Relaxed structures from a DFT study of H2O2 adsorbed on θ-TaN(0001), with a full layer of NH in the places of the next N

They can include metastable forms and reference structures, such as a clean host or a free molecule. Learned potentials proposed many of the starting structures, and made any amorphous part.

A slab (H14N48O2Ta48), relaxed in r2SCAN+rVV10 with the first 36 atoms held:
112
Lattice="10.1499 0 0 -5.0749 8.79 0 0 0 28" pbc="T T F"
Ta 0 0 5
Ta 5.075 0 5
Ta 2.537 1.465 5
Ta 7.612 1.465 5
Ta 0 2.93 5
Ta 5.075 2.93 5
Ta -2.537 4.395 5
Ta 2.537 4.395 5
Ta 0 5.86 5
Ta 5.075 5.86 5
Ta -2.537 7.325 5
Ta 2.537 7.325 5
N 3.383 0 6.44
N 8.458 0 6.44
N 0.846 1.465 6.44
N 5.921 1.465 6.44
N -1.692 2.93 6.44
N 3.383 2.93 6.44
N 0.846 4.395 6.44
N 5.921 4.395 6.44
N -1.692 5.86 6.44
N 3.383 5.86 6.44
N -4.229 7.325 6.44
N 0.846 7.325 6.44
Ta 0 0 7.88
Ta 5.075 0 7.88
Ta 2.537 1.465 7.88
Ta 7.612 1.465 7.88
Ta 0 2.93 7.88
Ta 5.075 2.93 7.88
Ta -2.537 4.395 7.88
Ta 2.537 4.395 7.88
Ta 0 5.86 7.88
Ta 5.075 5.86 7.88
Ta -2.537 7.325 7.88
Ta 2.537 7.325 7.88
N 8.457 -0.001 9.312
N 0.845 1.465 9.312
N 5.92 1.464 9.313
N -1.692 2.93 9.313
N 3.383 2.929 9.313
N 0.846 4.394 9.313
N 5.921 4.395 9.313
N -1.692 5.859 9.313
N 3.384 5.86 9.313
N -4.229 7.324 9.313
N 0.846 7.325 9.313
N -1.692 8.789 9.313
Ta 2.536 1.463 10.769
Ta 7.61 1.464 10.769
Ta -0.001 2.93 10.769
Ta 5.074 2.928 10.769
Ta 2.538 4.394 10.77
Ta 7.611 4.395 10.772
Ta 0 5.859 10.769
Ta 5.075 5.858 10.773
Ta -2.539 7.322 10.771
Ta 2.538 7.323 10.77
Ta -0.001 8.788 10.77
Ta 5.074 8.788 10.767
N 8.456 0.001 12.173
N 0.844 1.466 12.172
N 5.919 1.462 12.173
N 3.381 2.926 12.174
N 8.456 2.931 12.176
N 0.848 4.393 12.174
N 5.919 4.394 12.178
N -1.69 5.859 12.176
N 3.387 5.859 12.179
N -4.231 7.326 12.177
N 0.848 7.324 12.174
N -1.694 8.786 12.177
Ta 10.144 0.001 13.624
Ta 2.533 1.458 13.638
Ta 7.607 1.467 13.637
Ta -0.003 2.931 13.637
Ta 5.07 2.925 13.63
Ta 2.542 4.393 13.639
Ta 7.61 4.397 13.643
Ta 0.005 5.857 13.631
Ta -2.541 7.318 13.645
Ta 2.541 7.324 13.639
Ta -0.004 8.784 13.639
Ta 5.079 5.86 13.652
N 3.383 0.002 14.875
N 8.46 0.005 14.868
N 0.844 1.465 14.867
N 5.919 1.465 14.868
N -1.69 2.929 14.873
N 3.383 2.928 14.869
N 0.849 4.396 14.869
N 5.917 4.379 14.877
N -1.673 5.859 14.872
N 3.381 5.862 14.879
N -4.23 7.339 14.885
N 0.847 7.325 14.869
H 3.377 0.002 15.887
H 8.467 0.022 15.88
H 0.847 1.468 15.879
H 5.92 1.468 15.88
H -1.686 2.936 15.885
H 3.385 2.922 15.881
H 5.872 4.271 15.883
H 0.845 4.402 15.881
H -1.587 5.871 15.88
H 3.369 5.864 15.89
H 0.843 7.329 15.881
H -4.322 7.592 15.864
H 6.606 6.047 16.383
O -3.389 5.87 17.336
O -3.909 7.09 17.929
H 5.441 6.751 18.352

A slab (H14N48O2Ta48), relaxed in r2SCAN+rVV10 with the first 36 atoms held:
112
Lattice="10.1499 0 0 -5.0749 8.79 0 0 0 28" pbc="T T F"
Ta 0 0 5
Ta 5.075 0 5
Ta 2.537 1.465 5
Ta 7.612 1.465 5
Ta 0 2.93 5
Ta 5.075 2.93 5
Ta -2.537 4.395 5
Ta 2.537 4.395 5
Ta 0 5.86 5
Ta 5.075 5.86 5
Ta -2.537 7.325 5
Ta 2.537 7.325 5
N 3.383 0 6.44
N 8.458 0 6.44
N 0.846 1.465 6.44
N 5.921 1.465 6.44
N -1.692 2.93 6.44
N 3.383 2.93 6.44
N 0.846 4.395 6.44
N 5.921 4.395 6.44
N -1.692 5.86 6.44
N 3.383 5.86 6.44
N -4.229 7.325 6.44
N 0.846 7.325 6.44
Ta 0 0 7.88
Ta 5.075 0 7.88
Ta 2.537 1.465 7.88
Ta 7.612 1.465 7.88
Ta 0 2.93 7.88
Ta 5.075 2.93 7.88
Ta -2.537 4.395 7.88
Ta 2.537 4.395 7.88
Ta 0 5.86 7.88
Ta 5.075 5.86 7.88
Ta -2.537 7.325 7.88
Ta 2.537 7.325 7.88
N 3.383 0 9.313
N 0.845 1.465 9.313
N 5.92 1.464 9.312
N -1.692 2.93 9.313
N 3.383 2.929 9.313
N 0.845 4.395 9.313
N 5.922 4.394 9.314
N -1.692 5.859 9.314
N 3.384 5.86 9.313
N -4.23 7.324 9.312
N 0.845 7.324 9.313
N 3.383 8.789 9.312
Ta 10.148 -0.001 10.769
Ta 2.536 1.465 10.77
Ta 7.611 1.464 10.768
Ta -0.001 2.93 10.771
Ta 5.075 2.929 10.77
Ta -2.537 4.394 10.773
Ta 2.538 4.394 10.769
Ta -0.002 5.857 10.772
Ta 5.076 5.858 10.77
Ta -2.539 7.323 10.769
Ta 2.536 7.322 10.769
Ta -0.002 8.788 10.769
N 3.381 0.001 12.173
N 0.843 1.467 12.176
N 5.918 1.462 12.173
N 3.385 2.929 12.174
N 8.457 2.927 12.177
N 0.847 4.394 12.176
N 5.925 4.394 12.179
N -1.693 5.86 12.178
N 3.385 5.86 12.173
N 0.844 7.322 12.176
N 5.918 7.327 12.174
N 3.382 8.787 12.172
Ta 10.146 0.003 13.638
Ta 2.533 1.466 13.638
Ta 7.606 1.46 13.624
Ta -0.003 2.934 13.644
Ta 5.078 2.928 13.64
Ta 2.543 4.394 13.631
Ta -0.002 5.855 13.643
Ta 5.08 5.858 13.639
Ta -2.542 7.326 13.63
Ta 2.535 7.32 13.638
Ta -0.005 8.784 13.638
Ta -2.534 4.391 13.654
N 3.381 0.002 14.869
N 8.457 0.002 14.867
N 0.845 1.465 14.874
N 5.922 1.462 14.868
N 3.385 2.932 14.869
N 8.458 2.917 14.885
N 0.864 4.398 14.871
N 5.918 4.395 14.879
N -1.694 5.877 14.879
N 3.387 5.862 14.869
N -4.228 7.329 14.869
N 0.847 7.327 14.873
H 3.381 0.011 15.88
H 8.461 0.009 15.879
H 0.837 1.476 15.886
H 5.928 1.456 15.88
H 8.381 2.669 15.866
H 3.379 2.939 15.881
H 0.939 4.4 15.88
H 5.907 4.404 15.891
H 3.383 5.867 15.881
H -1.744 6.009 15.881
H -4.228 7.347 15.88
H 0.852 7.331 15.885
H -1.036 4.236 16.385
O -0.869 4.408 17.337
O -1.288 3.144 17.921
H 8.062 3.424 18.384

A slab (H14N48O2Ta48), relaxed in rev-vdW-DF2 with the first 36 atoms held:
112
Lattice="10.1844 0 0 -5.0922 8.8199 0 0 0 28.0952" pbc="T T F"
Ta 0 0 5.017
Ta 5.092 0 5.017
Ta 2.546 1.47 5.017
Ta 7.638 1.47 5.017
Ta 0 2.94 5.017
Ta 5.092 2.94 5.017
Ta -2.546 4.41 5.017
Ta 2.546 4.41 5.017
Ta 0 5.88 5.017
Ta 5.092 5.88 5.017
Ta -2.546 7.35 5.017
Ta 2.546 7.35 5.017
N 3.394 0 6.462
N 8.487 0 6.462
N 0.849 1.47 6.462
N 5.941 1.47 6.462
N -1.698 2.94 6.462
N 3.395 2.94 6.462
N 0.849 4.41 6.462
N 5.941 4.41 6.462
N -1.698 5.88 6.462
N 3.394 5.88 6.462
N -4.243 7.35 6.462
N 0.849 7.35 6.462
Ta 0 0 7.907
Ta 5.092 0 7.907
Ta 2.546 1.47 7.907
Ta 7.638 1.47 7.907
Ta 0 2.94 7.907
Ta 5.092 2.94 7.907
Ta -2.546 4.41 7.907
Ta 2.546 4.41 7.907
Ta 0 5.88 7.907
Ta 5.092 5.88 7.907
Ta -2.546 7.35 7.907
Ta 2.546 7.35 7.907
N 3.394 -0.001 9.345
N 8.486 0 9.344
N 0.849 1.47 9.344
N 5.94 1.47 9.344
N -1.698 2.941 9.345
N 3.394 2.94 9.344
N 0.849 4.41 9.345
N 5.941 4.41 9.345
N -1.698 5.88 9.345
N 3.395 5.88 9.345
N -4.244 7.349 9.345
N 0.849 7.35 9.345
Ta 2.545 1.468 10.806
Ta 7.637 1.47 10.806
Ta -0.001 2.94 10.806
Ta 5.091 2.939 10.806
Ta 2.547 4.409 10.807
Ta 7.637 4.41 10.808
Ta 0 5.879 10.805
Ta 5.093 5.879 10.809
Ta -2.547 7.348 10.808
Ta 2.547 7.349 10.806
Ta -0.001 8.818 10.806
Ta 5.091 8.819 10.804
N 8.485 0.002 12.213
N 0.848 1.472 12.213
N 5.94 1.468 12.214
N -1.699 2.942 12.216
N 3.393 2.938 12.214
N 0.851 4.409 12.214
N 5.94 4.41 12.219
N -1.696 5.88 12.217
N 3.399 5.88 12.219
N -4.245 7.352 12.218
N 0.851 7.35 12.214
N -1.7 8.817 12.217
Ta 10.18 0.002 13.668
Ta 2.543 1.465 13.682
Ta 7.634 1.472 13.682
Ta -0.002 2.941 13.682
Ta 5.088 2.936 13.674
Ta -2.547 4.412 13.688
Ta 2.55 4.409 13.684
Ta 0.005 5.878 13.675
Ta 5.095 5.881 13.697
Ta -2.548 7.346 13.69
Ta 2.549 7.349 13.684
Ta -0.003 8.816 13.683
N 3.394 0.002 14.926
N 8.489 0.005 14.919
N 0.847 1.47 14.918
N 5.939 1.47 14.92
N -1.696 2.94 14.924
N 3.396 2.938 14.92
N 0.851 4.411 14.92
N 5.937 4.395 14.928
N -1.68 5.88 14.922
N 3.392 5.882 14.93
N 0.85 7.35 14.92
N -4.245 7.363 14.936
H 3.39 0.003 15.948
H 8.494 0.02 15.94
H 0.849 1.474 15.94
H 5.94 1.473 15.941
H -1.692 2.946 15.946
H 3.397 2.934 15.942
H 5.89 4.284 15.943
H 0.848 4.417 15.941
H -1.596 5.891 15.941
H 0.846 7.353 15.942
H -4.34 7.613 15.924
H 3.38 5.884 15.951
H 6.625 6.063 16.456
O -3.393 5.888 17.42
O -3.906 7.129 18.013
H 5.489 6.788 18.476

A slab (H14N48O2Ta48), relaxed in vdW-DF2 with the first 36 atoms held:
112
Lattice="10.427 0 0 -5.2135 9.03 0 0 0 28.7644" pbc="T T F"
Ta 0 0 5.137
Ta 5.214 0 5.137
Ta 2.606 1.505 5.137
Ta 7.82 1.505 5.137
Ta 0 3.01 5.137
Ta 5.214 3.01 5.137
Ta -2.606 4.515 5.137
Ta 2.606 4.515 5.137
Ta 0 6.02 5.137
Ta 5.213 6.02 5.137
Ta -2.606 7.525 5.137
Ta 2.606 7.525 5.137
N 3.475 0 6.616
N 8.689 0 6.616
N 0.869 1.505 6.616
N 6.083 1.505 6.616
N -1.738 3.01 6.616
N 3.475 3.01 6.616
N 0.869 4.515 6.616
N 6.083 4.515 6.616
N -1.738 6.02 6.616
N 3.475 6.02 6.616
N -4.345 7.525 6.616
N 0.869 7.525 6.616
Ta 0 0 8.095
Ta 5.214 0 8.095
Ta 2.606 1.505 8.095
Ta 7.82 1.505 8.095
Ta 0 3.01 8.095
Ta 5.214 3.01 8.095
Ta -2.606 4.515 8.095
Ta 2.606 4.515 8.095
Ta 0 6.02 8.095
Ta 5.213 6.02 8.095
Ta -2.606 7.525 8.095
Ta 2.606 7.525 8.095
N 8.688 0 9.566
N 0.869 1.505 9.565
N 6.082 1.504 9.566
N -1.739 3.01 9.566
N 3.475 3.009 9.566
N 0.869 4.514 9.566
N 6.082 4.515 9.567
N -1.738 6.019 9.566
N 3.476 6.019 9.567
N -4.345 7.524 9.566
N 0.869 7.525 9.566
N -1.738 9.029 9.566
Ta 2.606 1.503 11.064
Ta 7.819 1.505 11.064
Ta -0.001 3.01 11.064
Ta 5.213 3.009 11.064
Ta 2.607 4.514 11.065
Ta 7.819 4.515 11.067
Ta 0 6.019 11.064
Ta 5.214 6.019 11.068
Ta -2.608 7.523 11.066
Ta 2.607 7.524 11.065
Ta -0.001 9.028 11.065
Ta 5.213 9.029 11.063
N 8.687 0.001 12.504
N 0.868 1.506 12.504
N 6.081 1.502 12.505
N -1.74 3.011 12.508
N 3.474 3.007 12.505
N 0.871 4.513 12.505
N 6.081 4.513 12.509
N -1.737 6.019 12.508
N 3.479 6.019 12.51
N -4.346 7.526 12.509
N 0.87 7.525 12.505
N -1.74 9.027 12.508
Ta 10.423 0.001 13.998
Ta 2.604 1.5 14.01
Ta 7.816 1.507 14.01
Ta -0.002 3.011 14.01
Ta 5.21 3.005 14.002
Ta 2.611 4.514 14.011
Ta 7.818 4.517 14.017
Ta 0.005 6.018 14.003
Ta 5.217 6.019 14.023
Ta -2.61 7.519 14.017
Ta 2.61 7.524 14.011
Ta -0.003 9.025 14.011
N 3.475 0.001 15.263
N 8.69 0.004 15.256
N 0.867 1.505 15.255
N 6.08 1.504 15.257
N -1.737 3.009 15.263
N 3.476 3.007 15.257
N 0.872 4.516 15.257
N 6.078 4.501 15.269
N -1.721 6.02 15.262
N 3.474 6.021 15.267
N -4.348 7.539 15.27
N 0.871 7.525 15.257
H 3.472 0.004 16.28
H 8.697 0.013 16.273
H 0.869 1.503 16.273
H 6.08 1.506 16.274
H -1.731 3.009 16.28
H 3.477 3.003 16.274
H 6.025 4.391 16.278
H 0.869 4.52 16.274
H -1.629 6.029 16.275
H 3.461 6.023 16.284
H 0.867 7.526 16.274
H -4.413 7.712 16.27
H 6.85 6.101 16.997
O -3.41 5.953 17.954
O -3.933 7.264 18.507
H 5.746 6.924 19.032
